Computed values

We ran r²SCAN on orthorhombic KHf<sub>2</sub>N<sub>3</sub> (Cmcm, no. 63) and found that its minimum hafnium–nitrogen bond distance d<sub>min</sub> is 1.98 Å and its minimum potassium–nitrogen bond distance d<sub>min</sub> is 2.55 Å.

When monoclinic Li<sub>3</sub>LuI<sub>6</sub> (C2, no. 5) is calculated with r²SCAN+rVV10, the ΔE<sub>hull</sub> is 2 meV/atom, the cohesive energy E<sub>c</sub> is 3.25 eV/atom, the mass density is 4.92 g/cm^3 and the energy of formation including the spin-orbit interaction is -1.415 eV/atom.